Simulation summary

We ran DFT (PBEsol) on diffusion of the pair of substitutional Ru and a vacancy on Al sites along the Σ3 (112)[1-10] symmetric tilt grain boundary in L12 Al3Sc (remark: not checked against measurements) and found that its point-defect segregation energy from bulk Al3Sc (negative if exothermic) is -0.28 eV.

When diffusion of the interstitial C along the coincidence interface of Al3Sc(111) with N-terminated TiN(111) (matched at 1:4 surface cells, rotated by 0°, TiN strained by -3.4% and -3.4%) is calculated with DFT (PBEsol) (remark: the same calculation in r2SCAN missed its lab check; an idealized interface), the point-defect segregation energy from bulk Al3Sc (negative if exothermic) is -0.10 eV.